Simulation summary

vacuum-separated HfO$_{2}$ (001) slab containing 6 cation planes and constructed from the antipolar orthorhombic structure (space group Pbca), 10.0 × 5.2 × 5.0 Å cell setting, bare surfaces, 2 Hf replaced by Y in the topmost cation layer and 1 O removed from the slab per 52 Å² cell | r2SCAN on r2SCAN+rVV10 geometries (remark: not checked against measurements) | solution energy (taking up bixbyite Y2O3 and giving off monoclinic HfO2) -0.257 eV per Y | change on doping in the vacuum-level step (face near the dopants minus far face) -1.35 eV
free-standing TiO$_{2}$ in the rutile structure (P42/mnm, (110) slab, thickness = 6 cation layers), 2×1 in-plane supercell, bare slab, 2 Y replacing Ti plus 1 O vacancy in a 38 Å² cell, dopants in the topmost cation layer | LDA on r2SCAN+rVV10 geometries (remark: not checked against measurements; includes a lasting rearrangement of the host) | solution energy (taking up bixbyite Y2O3 and giving off rutile TiO2) 0.306 eV per Y | change on doping in the vacuum-level step (face near the dopants minus far face) -0.57 eV
6-cation-layer free-standing (10$\bar{1}$0) slab of hexagonal wurtzite GaN (P63mc), 1 Y (on Ga) per 33 Å² 2×1 cell, clean faces, dopants in the first cation layer | r2SCAN on r2SCAN+rVV10 geometries (remark: not checked against measurements) | solution energy (taking up rock-salt YN and giving off wurtzite GaN) 0.236 eV per Y | change on doping in the vacuum-level step (face near the dopants minus far face) -2.31 eV
free-standing ZrO$_{2}$ slab (parent phase: monoclinic P21/c, orientation: ($\bar{1}$11), cation layers: 6), 2×1 cell with bare faces: 2 Y substituted for Zr, 1 V_O, 89 Å² cell, dopant layer = 2nd cation layer from the surface | r2SCAN+rVV10 (remark: not checked against measurements; includes a move of the O vacancy to the surface) | solution energy (taking up bixbyite Y2O3 and giving off monoclinic ZrO2) 0.407 eV per Y | change on doping in the vacuum-level step (face near the dopants minus far face) -0.31 eV
a free-standing (100) film of 6 cation layers cut from polar orthorhombic (Pca21) Hf0.5Zr0.5O2, polar axis c, Hf and Zr in alternate planes, 1×2 cell, bare, doped with 1 Y for Hf and 1 interstitial H per 51 Å² cell, dopants in the outermost cation layer at the face with the lower vacuum level before doping | LDA on r2SCAN+rVV10 geometries (remark: not checked against measurements; the doped film is only metastable) | solution energy (taking up bixbyite Y2O3 and H2O and giving off monoclinic HfO2) -1.627 eV per Y | change on doping in the vacuum-level step (face with the higher vacuum level before doping minus face with the lower vacuum level before doping) 1.23 eV